Computed values

Formula; System; Functional; Remark; Result
C on Si's site near the interface of SiO2 on 4H-SiC(11-20); 2.0 Å into the amorphous SiO2 from interface 2, at a site bonded to 1 C + 3 O; DFT-HSE06; "one site in one model; one charge is only metastable; not converged with the cell's size; this method missed its lab check; includes rebonding"; 1D configuration coordinate offset ΔQ, charge states 0/-2 10.2 amu^½ Å
aqueous cleavage of the Si-N bond of SiF₃-N(SiH₃)₂ (a cluster model of silicon nitride) by acetic acid; associative pathway, 3 additional explicit waters, etchant concentration 1 mol/L; ωB97M-V/C-PCM//B3LYP-D4; "this method missed its lab check; another of the molecules may react from a side branch more easily; ωB97M-V's Si-N barriers are far below those from measured etch rates"; "effective activation Gibbs energy at 25 °C (maximum rise above the lowest preceding minimum, reactants included) 55.7 kJ mol⁻¹; decadic logarithm of the Eyring–Polanyi rate per bond in s⁻¹ at 25 °C with etchant at 1 mol dm⁻³ 3.0"
non-crystalline In–Ga–Zn oxide with [In]:[Ga]:[Zn] = 1:2:1; O atom (bonded to 1 In and 2 Ga at 1.82 to 2.14 Å), non-defective cell, melt-quench realization 8; r²SCAN with semicore states; "such values missed their lab check; a learned potential made the glass"; electric quadrupole coupling constant C_Q of the O-17 nucleus 4.54 MHz
InGaZnO₄ (amorphous, quench rate = 3 K/ps); "O atom (bonded to 1 In and 2 Ga; 3.65 Å from the defect) at an O vacancy (charge +2; the missing O was bonded to 2 Ga and 2 Zn; nearest metals Ga at 2.1 Å, Zn at 2.2 Å, Zn at 2.3 Å, Ga at 2.4 Å and In at 3.4 Å)"; DFT-r2SCAN; "not checked against measurements; a learned potential made the glass; without the cell's charged background, about 0.2 eV higher per unit of positive charge; with the core hole its sign may differ"; "initial-state contribution to the O 1s binding energy shift from the average over O atoms in the defect-free film 0.30 eV; initial-state O 1s core-level binding energy shift relative to the same atom in the defect-free structure 0.00 eV"
bare hexagonal La2O3(0001); ordered monolayer of the phosphonic acid C6H7O3P (R-PO(OH)2 → RPO3H* + H*, R = phenyl, H* on a surface anion), 3.74 molecules per nm², 2 per cell; optB88-vdW on rev-vdW-DF2 geometries; "not checked against measurements; protons moved, so the layer isn't quite the equation's product; includes a rearrangement of the surface"; reaction energy per molecule relative to the uncoated surface and gas-phase molecules (negative = favorable) -4.07 eV
non-crystalline In–Ga–Zn oxide with [In]:[Ga]:[Zn] = 3:1:2; "H atom (neighbours In at 1.86 Å (which has 4 O), In at 2.02 Å (5 O); nearest O at 2.75 and 2.78 Å) at an O vacancy holding two H (charge 0; as two H on metals; the missing O was bonded to 2 In, 1 Ga and 1 Zn; nearest metals In at 2.0 Å, In at 2.2 Å, Ga at 2.3 Å, Zn at 2.8 Å and Ga at 3.3 Å)"; DFT-r2SCAN; "such values missed their lab check, which had only other elements; a learned potential made the glass; includes a lasting rearrangement of the glass"; "²H quadrupole coupling constant C_Q 0.055 MHz; quadrupole asymmetry parameter η 0.20"
a-GaZnO (Ga:Zn = 5:1); "O atom (bonded to 2 Ga and 1 Zn; 2.73 Å from the defect) at interstitial H (charge +1; as a hydroxyl; nearest metals Ga at 2.3 Å, Zn at 2.3 Å, Ga at 2.6 Å, Ga at 2.7 Å and Ga at 2.8 Å)"; HSE06 on r²SCAN geometries; "such values missed their lab check; a learned potential made the glass; includes a lasting rearrangement of the glass"; electric quadrupole coupling constant C_Q of the O-17 nucleus -3.00 MHz
amorphous phase of Al₂SiO₅; reaction Al-O + NH3 → Al-NH2 + H-O of one molecule with one Al-O bond, single reaction site picked for a low TS: breaking bond 1.7 Å, first shell of attacked Al 4 O, first shell of leaving O 2 Al, angle at leaving atom 126°; PBE0-D3(BJ) on r²SCAN+rVV10 geometries; "barely checked against measurements; a learned potential made the glass; other bonds change too; probably about 0.2 eV too low, to judge by coupled cluster on molecules; the search is unsure in glasses with a metal; includes the molecule's move from another atom, where it may react more easily; the attacked bond doesn't fully break"; reaction barrier measured from the molecule's most stable state beside the bond 0.75 eV